First-principles data

Compound, Symmetry, Case, Method, Result
Hf3TaBi2P2, P3m1, -, r²SCAN+SOC, N(E) within ~0.2 eV of E_F 0.312 states/eV per atom
TiCuGe, P4/nmm, lattice fixed to that of ZrCuGe, OFR2, N(E) within ~0.2 eV of E_F 0.600 states/eV per atom
NbP, R3m, -, rSCAN, N(E) within ~0.2 eV of E_F 0.705 states/eV per atom; average electron speed at the Fermi level 3.852 10⁵ m/s
Ga4NP2Bi, Pmm2, -, N12, N(E) within ~0.2 eV of E_F 0.245 states/eV per atom
ZnMoN2, P63mc, (10-10) in-plane biaxial strain of +2%, r²SCAN+rVV10, N(E) within ~0.2 eV of E_F 0.025 states/eV per atom; strain energy 15.13 meV per atom; half-trace of the in-plane stress tensor (compression negative) 11.18 GPa
MnFeIrSn, Pmmm, -, DFT (LDA), N(E) within ~0.2 eV of E_F 0.816 states/eV per atom; average electron speed at the Fermi level 2.624 10⁵ m/s; electron spin polarization in an energy window around E_F 6.82 %; highest spin magnetic moment among all atomic sites 2.802 μB
CaNb2Pt2, I4/mmm, -, hybrid DFT (HSE06), N(E) within ~0.2 eV of E_F 0.605 states/eV per atom; single-crystal elastic constant C11 144.4 GPa; single-crystal elastic constant C12 116.4 GPa; single-crystal elastic constant C13 126.2 GPa; single-crystal elastic constant C33 207.0 GPa; single-crystal elastic constant C44 -4.49 GPa
TiPdAu, I4mm, -, DFT (PBEsol), N(E) within ~0.2 eV of E_F 0.511 states/eV per atom; average electron speed at the Fermi level 3.678 10⁵ m/s; arithmetic mean of the Voigt and Reuss shear moduli 53.72 GPa; E_VRH 147.0 GPa; single-crystal elastic constant C11 211.8 GPa; single-crystal elastic constant C12 193.0 GPa